First-principles data

At the PBEsol level, Pd3 Sc1 Zn2 in P4/mmm shows a lowest optical phonon frequency at Γ (imaginary shown as negative) of 91.28 cm⁻¹.
According to PBEsol, BaPdO3 in P63mc has a lowest optical phonon frequency at Γ (imaginary shown as negative) of 81.95 cm⁻¹, a relative permittivity ε_r (electronic contribution, averaged over directions) of 5.746 and a polarization-averaged long-wavelength refractive index of 2.397.
According to PBEsol, As2 Sc3 Se1 in P-3m1 has a lowest optical phonon frequency at Γ (imaginary shown as negative) of 117.6 cm⁻¹.
At the MACE-MPA-0 (machine-learned potential) level, Mg1 O6 Si1 Y2 in R-3 shows a lowest optical phonon frequency at Γ (imaginary shown as negative) of 99.80 cm⁻¹.
According to PBEsol, ZnS in P3m1 (at 2 GPa) has a lowest optical phonon frequency at Γ (imaginary shown as negative) of 12.81 cm⁻¹.
At the PBEsol level, Ge1 In1 Li1 S4 in I-4 shows a lowest optical phonon frequency at Γ (imaginary shown as negative) of 83.19 cm⁻¹, a relative permittivity ε_r (electronic contribution, averaged over directions) of 5.241, a polarization-averaged long-wavelength refractive index of 2.289 and an extraordinary minus ordinary refractive index of 0.049.
According to SevenNet-l3i5 (machine-learned potential), Au2 Li7 in P-31m has a lowest optical phonon frequency at Γ (imaginary shown as negative) of 47.93 cm⁻¹.
According to optPBE-vdW, Li1 Sb1 Sr1 in P63/mmc has a lowest optical phonon frequency at Γ (imaginary shown as negative) of 76.28 cm⁻¹.